Computed values

[r²SCAN] HfZrGe2As2 (P4mm): energy of formation = -0.76 eV/atom
[r²SCAN] La₂Ag₃ (Fdd2): unscreened plasma energy of free electrons = 2.17 eV, least unscreened plasma energy over polarisations = 2.01 eV, lowest plasmon = 10.06 eV, plasmonic quality −ε1/ε2 at 633 nm = 0.73, sunlight absorbed by an opaque piece = 35 %, daylight through a 10 nm film = 34 %